{"formula": "(010) orthorhombic Sc3Ru2Co surface", "sg": "No. 65", "case": "13.3 Å thick film", "xc": "PBEsol", "density of states within about 0.2 eV of the Fermi level [states/eV per atom]": 0.779}
{"formula": "(100) orthorhombic YMn4Si2 surface", "sg": "No. 65", "case": "9.6 Å thick film", "xc": "HSE06", "density of states within about 0.2 eV of the Fermi level [states/eV per atom]": 0.526}
{"formula": "(100) tetragonal YRh2Zn4 surface", "sg": "No. 136", "case": "3.7 Å thick film", "xc": "optB88-vdW", "density of states within about 0.2 eV of the Fermi level [states/eV per atom]": 0.390}
{"formula": "tetragonal NbV5W4", "sg": "No. 123", "xc": "LDA", "density of states within about 0.2 eV of the Fermi level [states/eV per atom]": 0.993}
{"formula": "rhombohedral Fe5Pt", "sg": "No. 166", "xc": "HSE06", "remark": "not the ground state", "density of states within about 0.2 eV of the Fermi level [states/eV per atom]": 0.500, "spin polarisation near the Fermi level [%]": -60.29, "largest spin moment on one atom [μB]": 3.453}
{"formula": "(010) monoclinic NbWAl6 surface", "sg": "No. 12", "case": "3.9 Å thick film", "xc": "AM05", "density of states within about 0.2 eV of the Fermi level [states/eV per atom]": 0.857}
{"formula": "FeCo4Ge", "case": "(100)-oriented film, ≈15-Å-thick layer, indices in the ordered crystal's lattice basis", "xc": "LDA", "density of states within about 0.2 eV of the Fermi level [states/eV per atom]": 1.244, "spin polarisation near the Fermi level [%]": -51.65, "largest spin moment on one atom [μB]": 2.307}
{"formula": "tetragonal Zr8Au", "sg": "No. 139", "xc": "PBEsol", "density of states within about 0.2 eV of the Fermi level [states/eV per atom]": 1.324}
{"formula": "monoclinic ZrSeTe", "sg": "No. 8", "case": "two-dimensional crystal, 2 layers thick", "xc": "r2SCAN+rVV10", "density of states within about 0.2 eV of the Fermi level [states/eV per atom]": 0.128}
{"formula": "orthorhombic Rh5Sn", "sg": "No. 65", "xc": "r2SCAN", "density of states within about 0.2 eV of the Fermi level [states/eV per atom]": 1.142}
{"formula": "NiS2", "case": "(100) film, about 9 Å thick, with Te for the outermost S", "xc": "SOGGA", "density of states within about 0.2 eV of the Fermi level [states/eV per atom]": 0.666}
{"formula": "CaCu2Al2", "sg": "I4/mmm", "case": "(100) surface, 8.3 Å film", "xc": "HISS", "remark": "doubtful", "density of states within about 0.2 eV of the Fermi level [states/eV per atom]": 0.390}